According to r2SCAN, tetragonal BaNdCuO2(BO3) (P4bm, No. 100) has a mean Ba on-site force constant of 99 N/m, a mean Nd on-site force constant of 206 N/m, a mean Cu on-site force constant of 212 N/m, a mean B on-site force constant of 593 N/m and a mean O on-site force constant of 228 N/m.
According to r²SCAN+U, monoclinic ZnMnTi(PO4)3 (Cc, No. 9) has a mean Zn on-site force constant of 95 N/m, a mean Mn on-site force constant of 353 N/m, a mean Ti on-site force constant of 404 N/m, a mean P on-site force constant of 979 N/m and a mean O on-site force constant of 348 N/m.
At the r2SCAN level, rhombohedral Ca3TeO6 (R-3, No. 148) shows a mean Ca on-site force constant of 136 N/m, a mean Te on-site force constant of 772 N/m and a mean O on-site force constant of 206 N/m.
According to r²SCAN+rVV10, Ba3Te2S (P-3m1) has a mean Ba on-site force constant of 63 N/m, a mean Te on-site force constant of 61 N/m and a mean S on-site force constant of 49 N/m.
According to r2SCAN, Pt2CdZn (P4/mmm) has a mean Pt on-site force constant of 132 N/m, a mean Cd on-site force constant of 116 N/m and a mean Zn on-site force constant of 123 N/m.
According to r²SCAN+rVV10, rhombohedral PtP2S6 (R3, No. 146) has a mean Pt on-site force constant of 286 N/m, a mean P on-site force constant of 378 N/m and a mean S on-site force constant of 168 N/m.
According to r²SCAN+rVV10, monoclinic VSb2Se4 (C2/m, No. 12) has a mean V on-site force constant of 118 N/m, a mean Sb on-site force constant of 104 N/m and a mean Se on-site force constant of 95 N/m.
According to r²SCAN+rVV10, Na2Al2TeS3 (C2) has a mean Na on-site force constant of 33 N/m, a mean Al on-site force constant of 195 N/m, a mean Te on-site force constant of 109 N/m and a mean S on-site force constant of 140 N/m.
According to r²SCAN+U, trigonal YCrSeO6 (P-31c, No. 163) has a mean Y on-site force constant of 180 N/m, a mean Cr on-site force constant of 426 N/m, a mean Se on-site force constant of 649 N/m and a mean O on-site force constant of 245 N/m.
At the r2SCAN level, orthorhombic Ba3Al2N4 (Pnna, No. 52) shows a mean Ba on-site force constant of 93 N/m, a mean Al on-site force constant of 308 N/m and a mean N on-site force constant of 178 N/m.
According to r²SCAN+rVV10, trigonal SrAg2Se2 (P-3m1, No. 164) has a mean Ag on-site force constant of 34 N/m, a mean Sr on-site force constant of 77 N/m and a mean Se on-site force constant of 90 N/m.
According to r2SCAN, Mo4Ni2C (Fd-3m) has a mean Mo on-site force constant of 219 N/m, a mean Ni on-site force constant of 169 N/m and a mean C on-site force constant of 258 N/m.
According to r2SCAN, monoclinic Li2O2 (C2/m, No. 12) has a mean Li on-site force constant of 84 N/m and a mean O on-site force constant of 196 N/m.
According to r²SCAN+rVV10, triclinic PdSb2F12 (P-1, No. 2) has a mean Pd on-site force constant of 323 N/m, a mean Sb on-site force constant of 775 N/m and a mean F on-site force constant of 169 N/m.
According to r2SCAN, Na3La9O3(BO3)8 (P-62m) has a mean Na on-site force constant of 41 N/m, a mean La on-site force constant of 199 N/m, a mean B on-site force constant of 620 N/m and a mean O on-site force constant of 274 N/m.
At the r²SCAN+rVV10 level, triclinic C10H12Br2CuN4O2 (P-1, No. 2) shows a mean Cu on-site force constant of 150 N/m, a mean C on-site force constant of 820 N/m, a mean O on-site force constant of 491 N/m, a mean N on-site force constant of 630 N/m, a mean H on-site force constant of 232 N/m and a mean Br on-site force constant of 59 N/m.